First-principles data

[r2SCAN+rVV10] clean Ge(001)-(2×1) surface, reaction SiH3Cl(g) → SiH2Cl* + H* (dissociative adsorption) at the two atoms of one dimer (bare Ge and bare Ge), 2.56 nm² cell (remark: not checked against measurements): reactant adsorption energy (negative if bound) = -0.37 eV, reaction energy relative to the separated reactants = -1.64 eV
[HSE06-D3(BJ)//r2SCAN+rVV10] H-precovered 4H-SiC(0001) surface with bilayer steps, bare only where the reaction needs open sites, reaction SiF4(g) → SiF3* + F* (dissociative adsorption; SiF3 goes to the C atom and F to the Si atom) at an atom of a step's edge and a top atom bonded to it (bare C and bare Si), 2.62 nm² cell (remark: not checked against measurements): reactant adsorption energy (negative if bound) = -0.38 eV, reaction energy relative to the separated reactants = -2.71 eV
[HSE06-D3(BJ)//r2SCAN+rVV10 with a ωB97M-V cluster correction] α-cristobalite SiO₂(101) surface with 4.9 single silanol groups/nm², reaction O-SiH3* + NH2 → O-SiH2* + NH3 (hydrogen abstraction by a radical; following O-H* + SiH3(NiPr2) → O-SiH3* + HNiPr2; the grafted Si is bonded to one O of the surface), 1.63 nm² cell (remark: not checked against measurements; no other adsorption site was searched): E_ads before reaction (negative = bound) = -0.47 eV
[ωB97M-V//r2SCAN+rVV10] chlorine-passivated silicon (110) surface, reaction SiH4(g) + Cl* → H* + SiH3Cl(g) (exchange with a surface group; the two bonds swap partners) at a surface Si atom, 1.25 nm² cell (remark: not checked against measurements; includes the strain of a crowded layer): reactant adsorption energy (negative if bound) = -0.19 eV, overall reaction energy, from separated reactants to separated products = -0.44 eV, product-complex energy relative to the separated reactants (products adsorbed, not yet desorbed) = -0.72 eV, product desorption energy = 0.28 eV
[rev-vdW-DF2//r2SCAN+rVV10] Cl-covered Si(001)-2×1, reaction H(g) + Cl* → HCl(g) (abstraction by a radical) at a surface Ge atom next to Ge, 2.36 nm² cell (remark: not checked against measurements): reactant adsorption energy (negative if bound) = -0.07 eV, overall reaction energy, from separated reactants to separated products = -1.05 eV, product-complex energy relative to the separated reactants (products adsorbed, not yet desorbed) = -1.34 eV, product desorption energy = 0.28 eV
[r2SCAN+rVV10] hydroxylated monoclinic HfO₂(1̄11) with 2.3×10¹⁴ cm⁻² terminal and 2.3×10¹⁴ cm⁻² bridging OH groups, reaction O-H* + Mo(NtBu)2(NMe2)2 → O-Mo(NtBu)2(NMe2)* + HNMe2 (first ligand exchange), 1.31 nm² cell (remark: not checked against measurements): reactant adsorption energy (negative if bound) = -2.16 eV, overall reaction energy, from separated reactants to separated products = -1.45 eV, E_rxn at the most stable site found (separated products vs. separated reactants) = -2.74 eV, product-complex energy relative to the separated reactants (products adsorbed, not yet desorbed) = -2.37 eV, product desorption energy = 0.92 eV
[ωB97M-V//r2SCAN+rVV10] hydroxylated α-Al2O3(0001), with 15.3 bridging OH per nm², reaction O-H* + Ta(NMe2)5 → O-Ta(NMe2)4* + HNMe2 (first ligand exchange), 1.37 nm² cell (remark: not checked against measurements): reactant adsorption energy (negative if bound) = -0.98 eV, E_rxn at the most stable site found (separated products vs. separated reactants) = -1.02 eV, product-complex energy relative to the separated reactants (products adsorbed, not yet desorbed) = 0.18 eV
[HSE06-D3(BJ)//r2SCAN+rVV10] OH-covered bixbyite In₂O₃(111), bridging OH site density 3.4 per nm², reaction O-H* + GaEt3 → O-GaEt2* + C2H6 (first ligand exchange), 1.78 nm² cell (remark: not checked against measurements): reactant adsorption energy (negative if bound) = -1.69 eV, overall reaction energy, from separated reactants to separated products = -2.24 eV, E_rxn at the most stable site found (separated products vs. separated reactants) = -2.36 eV, product-complex energy relative to the separated reactants (products adsorbed, not yet desorbed) = -2.58 eV, product desorption energy = 0.34 eV
[HSE06-D3(BJ)//r2SCAN+rVV10] GaF₃(011̄2) surface at a six-coordinate site, ligand transfer F* + AlCl(CH3)2 → Cl* + AlF(CH3)2, which hands Cl to a top Ga atom (originally bonded to 6 F), 2.01 nm² cell (remark: not checked against measurements): reactant adsorption energy before reaction (negative means binding) = -2.40 eV, net reaction energy including product desorption, relative to the separated reactants = -0.46 eV, final-state energy before desorption, relative to the separated reactants = -2.92 eV, E_des of the gaseous product = 2.46 eV
[HSE06-D3(BJ)//r2SCAN+rVV10] a-Si₃N₄ with coverages of 4.3 nm⁻² for F and 4.3 nm⁻² for NH, etch step (*N)2SiF2 + HCl(g) → (*N)SiClF2 + *NH (HCl breaking the Si-N back bond; once the site has reacted with 1 HF), at the Si that starts bonded to F at 1.58, F at 1.58, N at 1.72 and N at 1.74 Å, whose 1.72 Å bond breaks, 1.16 nm² cell (remark: not checked against measurements; one patch of a glass that a learned potential made; one site of one small amorphous model; the surface is metastable, as it has a lower form): E_ads of the reactant (negative if bound) = -0.34 eV, reaction energy at the most favourable site found (product relative to separated reactants) = -0.99 eV
[r2SCAN+rVV10] bare Al₀.₅Ga₀.₅N(101̄0), reaction NH3(g) → NH2* + H* (dissociative adsorption; NH2 goes to the Ga atom and H to the N atom) at two bonded surface atoms (bare Ga and bare N), 1.27 nm² cell (remark: not checked against measurements; one random arrangement of the alloy; the adsorbed state is at another site): reactant adsorption energy (negative if bound) = -1.98 eV
[r2SCAN+rVV10] bare GaP(110), reaction Mg(C5H5)2(g) → MgC5H5* + C5H5* (dissociative adsorption; MgC5H5 goes to the P atom and C5H5 to the Ga atom) at two bonded surface atoms (bare Ga and bare P), 1.25 nm² cell (remark: not checked against measurements): reactant adsorption energy (negative if bound) = -1.21 eV, reaction energy relative to the separated reactants = -0.64 eV
[r2SCAN+rVV10] bare AlN(101̄0), reaction Mg(C5H5)2(g) → MgC5H5* + C5H5* (dissociative adsorption; MgC5H5 goes to the N atom and C5H5 to the Al atom) at two bonded surface atoms (bare Al and bare N), 1.23 nm² cell (remark: not checked against measurements; crowded by its periodic images): reactant adsorption energy (negative if bound) = -3.51 eV
[rev-vdW-DF2//r2SCAN+rVV10] HfF₄(100) surface, ligand transfer F* + Si(CH3)4 → CH3* + SiF(CH3)3, which hands CH3 to a top Hf atom (originally bonded to 6 F), 1.52 nm² cell (remark: not checked against measurements): reactant adsorption energy before reaction (negative means binding) = -0.39 eV, net reaction energy including product desorption, relative to the separated reactants = 0.71 eV, final-state energy before desorption, relative to the separated reactants = -0.06 eV, E_des of the gaseous product = 0.77 eV
[r2SCAN+rVV10] otherwise clean (101̄0)-oriented GaN surface, reaction H2(g) + CH3* → H* + CH4(g) (exchange with a surface group; the molecule's H atom bonds to the surface group's C atom, and the rest of the molecule stays on the surface) at a surface Ga atom, a neighbouring N bears H, 1.32 nm² cell (remark: not checked against measurements): reactant adsorption energy (negative if bound) = -0.16 eV, overall reaction energy, from separated reactants to separated products = 0.37 eV, product-complex energy relative to the separated reactants (products adsorbed, not yet desorbed) = 0.04 eV, product desorption energy = 0.33 eV